We ran r2SCAN on PBEsol geometries on a-Ta45Al30C25 (melted and then quenched) (remark: some light atoms bonded to each other; a learned potential made the glass) and found that its rough share of the projected density of states at the Fermi level (on Ta) is 89 %, its rough share of the projected density of states at the Fermi level (on Al) is 5 % and its rough share of the projected density of states at the Fermi level (on C) is 6 %.

When randomly distributed Si_Ti substitutional defects in TiSi2 (titanium disilicide) (Fddd, #70) (36% of Ti sites, equivalent to 11.9 per 100 total lattice sites) is calculated with r2SCAN on PBEsol geometries (remark: the lattice partly rebuilt itself on relaxing; a cell changed shape, which a film might not allow; not fully relaxed), the rough share of the projected density of states at the Fermi level (on Ti) is 64 % and the rough share of the projected density of states at the Fermi level (on Si) is 36 %.

We ran r2SCAN on PBEsol geometries on randomly placed interstitial N atoms in RhAl (Pm-3m) (2.8 per 100 lattice sites) and found that its rough share of the projected density of states at the Fermi level (on Rh) is 94 %, its rough share of the projected density of states at the Fermi level (on Al) is 4 % and its rough share of the projected density of states at the Fermi level (on N) is 2 %.

When atomic site-swapping disorder in Mo3Al (Pm-3n, #223) (degree of long-range order η = 0.75, 1 for perfect order, 0 for a random alloy) is calculated with r2SCAN on PBEsol geometries, the rough share of the projected density of states at the Fermi level (on Al) is 1 % and the rough share of the projected density of states at the Fermi level (on Mo) is 99 %.

When antisite disorder in ScAl (Pm-3m) (long-range order parameter 0.75, where 1 is ordered and 0 random) is calculated with r2SCAN on PBEsol geometries (remark: run without spin, though such a defect may be magnetic), the rough share of the projected density of states at the Fermi level (on Sc) is 94 % and the rough share of the projected density of states at the Fermi level (on Al) is 6 %.

When randomly placed H atoms on N sites in ZrN (Fm-3m) (5.8 per 100 lattice sites, or 12% of the N sites) is calculated with r2SCAN on PBEsol geometries, the rough share of the projected density of states at the Fermi level (on Zr) is 85 %, the rough share of the projected density of states at the Fermi level (on N) is 15 % and the rough share of the projected density of states at the Fermi level (on H) is 0.0 %.

When randomly placed Cl atoms on N sites in TaN (Fm-3m) (5.8 per 100 lattice sites, or 12% of the N sites) is calculated with r2SCAN on PBEsol geometries (remark: the perfect host distorts too; the lattice partly rebuilt itself on relaxing; a cell changed shape, which a film might not allow), the rough share of the projected density of states at the Fermi level (on Ta) is 88 %, the rough share of the projected density of states at the Fermi level (on N) is 11 % and the rough share of the projected density of states at the Fermi level (on Cl) is 1 %.

When randomly distributed Si_Ru substitutional defects in RuSi (ruthenium monosilicide) (Pm-3m, #221) (24% of Ru sites, equivalent to 11.8 per 100 total lattice sites) is calculated with r2SCAN on PBEsol geometries (remark: the lattice partly rebuilt itself on relaxing; a cell changed shape, which a film might not allow; not fully relaxed), the rough share of the projected density of states at the Fermi level (on Si) is 21 % and the rough share of the projected density of states at the Fermi level (on Ru) is 79 %.

When randomly distributed H_N substitutional defects in Mo2N (dimolybdenum nitride) (I41/amd, #141) (19% of N sites, equivalent to 6.2 per 100 total lattice sites) is calculated with r2SCAN on PBEsol geometries (remark: the perfect host distorts too; even the perfect host changes shape in PBEsol, so it may not keep this structure), the rough share of the projected density of states at the Fermi level (on Mo) is 96 %, the rough share of the projected density of states at the Fermi level (on N) is 4 % and the rough share of the projected density of states at the Fermi level (on H) is 0.0 %.

When a random distribution of zirconium vacancies in Al3Zr (zirconium trialuminide) (I4/mmm, #139) (tetragonal D0_23, overall defect site fraction 12.0/100, or 48% on the zirconium sublattice) is calculated with r2SCAN on PBEsol geometries (remark: a cell changed shape, which a film might not allow), the rough share of the projected density of states at the Fermi level (on Zr) is 52 % and the rough share of the projected density of states at the Fermi level (on Al) is 48 %.

When a-Ni2Al3 (melted and then quenched) is calculated with r2SCAN on PBEsol geometries (remark: a learned potential made the glass), the rough share of the projected density of states at the Fermi level (on Ni) is 83 % and the rough share of the projected density of states at the Fermi level (on Al) is 17 %.

When antisite disorder in PdSi (Pnma) (long-range order parameter 0.75, where 1 is ordered and 0 random) is calculated with r2SCAN on PBEsol geometries (remark: a cell changed shape, which a film might not allow), the rough share of the projected density of states at the Fermi level (on Si) is 26 % and the rough share of the projected density of states at the Fermi level (on Pd) is 74 %.

When randomly distributed Al_Co substitutional defects in CoAl (cobalt monoaluminide) (Pm-3m, #221) (6% of Co sites, equivalent to 2.8 per 100 total lattice sites) is calculated with r2SCAN on PBEsol geometries, the rough share of the projected density of states at the Fermi level (on Co) is 99 % and the rough share of the projected density of states at the Fermi level (on Al) is 1 %.

When a random distribution of silicon vacancies in LuSi (lutetium monosilicide) (Cmcm, #63) (12% of Si sites, equivalent to 6.2 per 100 total lattice sites) is calculated with r2SCAN on PBEsol geometries, the rough share of the projected density of states at the Fermi level (on Lu) is 88 % and the rough share of the projected density of states at the Fermi level (on Si) is 12 %.

We ran r2SCAN on PBEsol geometries on atomic site-swapping disorder in NbSi2 (niobium disilicide) (P6222, #180) (degree of long-range order η = 0.76, 1 for perfect order, 0 for a random alloy) and found that its rough share of the projected density of states at the Fermi level (on Nb) is 80 % and its rough share of the projected density of states at the Fermi level (on Si) is 20 %.

When randomly distributed P_Rh substitutional defects in Rh (metallic rhodium) (Fm-3m, #225) (c = 2.9/100 per lattice site) is calculated with r2SCAN on PBEsol geometries, the rough share of the projected density of states at the Fermi level (on Rh) is 100 % and the rough share of the projected density of states at the Fermi level (on P) is 0.0 %.

When randomly distributed Ge_Si substitutional defects in MoSi2 (moly disilicide) (I4/mmm, #139) (18% of Si sites, equivalent to 12.2 per 100 total lattice sites) is calculated with r2SCAN on PBEsol geometries, the rough share of the projected density of states at the Fermi level (on Mo) is 83 %, the rough share of the projected density of states at the Fermi level (on Si) is 12 % and the rough share of the projected density of states at the Fermi level (on Ge) is 5 %.

When a random distribution of interstitial hydrogen in Ta (tantalum metal) (Im-3m, #229) (c = 3.0/100 per lattice site) is calculated with r2SCAN on PBEsol geometries, the rough share of the projected density of states at the Fermi level (on Ta) is 100 % and the rough share of the projected density of states at the Fermi level (on H) is 0.0 %.

When randomly distributed Ti_Al substitutional defects in Al3Ti (titanium trialuminide) (I4/mmm, #139) (D0_22 phase, defects on 8% of Al sites, or 6.2 per 100 total sites) is calculated with r2SCAN on PBEsol geometries, the rough share of the projected density of states at the Fermi level (on Ti) is 92 % and the rough share of the projected density of states at the Fermi level (on Al) is 8 %.

When a random distribution of interstitial nitrogen in NiSi2 (nickel disilicide) (Fm-3m, #225) (c = 5.8/100 per lattice site) is calculated with r2SCAN on PBEsol geometries (remark: not fully relaxed), the rough share of the projected density of states at the Fermi level (on Ni) is 65 %, the rough share of the projected density of states at the Fermi level (on Si) is 32 % and the rough share of the projected density of states at the Fermi level (on N) is 3 %.

We ran r2SCAN on PBEsol geometries on a random distribution of interstitial nitrogen in NiAl (nickel monoaluminide) (Pm-3m, #221) (c = 11.8/100 per lattice site) and found that its rough share of the projected density of states at the Fermi level (on Ni) is 88 %, its rough share of the projected density of states at the Fermi level (on Al) is 6 % and its rough share of the projected density of states at the Fermi level (on N) is 6 %.

We ran r2SCAN on PBEsol geometries on a random distribution of interstitial hydrogen in NiSi (nickel monosilicide) (Pnma, #62) (c = 12.0/100 per lattice site) and found that its rough share of the projected density of states at the Fermi level (on Ni) is 80 %, its rough share of the projected density of states at the Fermi level (on Si) is 20 % and its rough share of the projected density of states at the Fermi level (on H) is 0.0 %.

We ran r2SCAN on PBEsol geometries on randomly placed Si atoms on Al sites in Al (Fm-3m) (12.0 per 100 lattice sites) and found that its rough share of the projected density of states at the Fermi level (on Al) is 82 % and its rough share of the projected density of states at the Fermi level (on Si) is 18 %.

When a random distribution of interstitial oxygen in IrAl (Pm-3m, #221) (c = 6.1/100 per lattice site) is calculated with r2SCAN on PBEsol geometries (remark: a cell changed shape, which a film might not allow; not fully relaxed), the rough share of the projected density of states at the Fermi level (on Ir) is 96 %, the rough share of the projected density of states at the Fermi level (on Al) is 2 % and the rough share of the projected density of states at the Fermi level (on O) is 2 %.